WMo6 (No. 69), -2% (010) biaxial strain / PBEsol / electronic DOS in a window of about ±0.2 eV centered on the Fermi energy: 0.567 states/eV per atom / E_strain: 19.79 meV/atom / average in-plane normal stress (+ tensile, − compressive): -10.60 GPa